DFT results

1. La2IrAu (Fm-3m), no spin: r2SCAN+rVV10 formation energy -0.73 eV/atom
2. CdTh(AsO4)2 (I-4): r2SCAN+rVV10 formation energy -2.19 eV/atom
3. CuAl$_{5}$Se$_{8}$ (F$\bar{4}$3m): r2SCAN+rVV10 formation energy -0.91 eV/atom
4. CsIr2As2 (I4/mmm): r2SCAN+rVV10 formation energy -0.55 eV/atom
5. TlBi(PO$_{4}$)$_{2}$ (C2/m): r2SCAN+rVV10 formation energy -1.94 eV/atom
6. Gd$_{3}$O$_{4}$Cl (R$\bar{3}$m): r²SCAN formation energy -3.55 eV/atom
7. MoIrPd (P2/m): r²SCAN formation energy -0.20 eV/atom
8. SrCaHg2O4 (R-3m): r²SCAN formation energy -1.87 eV/atom
9. ordered ZnTe$_{0.75}$Se$_{0.25}$ (P$\bar{4}$3m): r2SCAN+D4 formation energy -0.61 eV/atom
10. α-Dy$_{2}$S$_{3}$: r²SCAN formation energy -2.40 eV/atom
11. CaNi$_{2}$ (P6$_{3}$/mmc): r²SCAN formation energy -0.10 eV/atom
12. Mg$_{3}$As$_{2}$ (R32): r²SCAN formation energy -0.66 eV/atom [experiment: Mg3As2 (cubic, Ia-3): formation enthalpy = -421 kJ/mol]
13. AlB2-type ThSi$_{2}$: r2SCAN+rVV10 formation energy -0.65 eV/atom [experiment: formation enthalpy = -174.1 kJ/mol (hexagonal, 298 K)]
14. BaZn2 (Imma): r²SCAN formation energy -0.20 eV/atom
15. NdLuO$_{2}$Se (Pnnm): r²SCAN formation energy -3.30 eV/atom
16. tetragonal YNbO$_{4}$: BEEF-vdW formation energy -3.21 eV/atom
17. TlAlSe$_{2}$ (I$\bar{4}$m2): HSE06+D3 formation energy -0.79 eV/atom
18. RhIr2Te4Se2 (C2/m): GGA-PBEsol formation energy -0.37 eV/atom
19. CaCu2 (Imma): r²SCAN formation energy -0.09 eV/atom
20. YNi$_{4}$In (F$\bar{4}$3m): r2SCAN+rVV10 formation energy -0.37 eV/atom
21. Ta8Nb2Hg4C5 (R-3m): r²SCAN formation energy -0.51 eV/atom
22. Cu$_{4}$CdIn (F$\bar{4}$3m): r²SCAN formation energy -0.02 eV/atom
23. BiCd2O2(PO4) (Cmc21): r²SCAN formation energy -1.80 eV/atom
24. Li$_{13}$MgO$_{6}$(PO$_{4}$) (P$\bar{4}$): r²SCAN formation energy -2.12 eV/atom